Computed values

| Formula | Symmetry | Case | Theory | Remark | Calculated smallest direct gap [eV] |
|---|---|---|---|---|---|
| HfZrTiSe6 | No. 146 | - | rSCAN | doubtful: the gap is so narrow that the bands may be crossed or inverted | 0.734 |
| InGaAl2O6 | No. 146 | -2% strain applied along the [0001] axis | HSE06@PBE | - | 5.197 |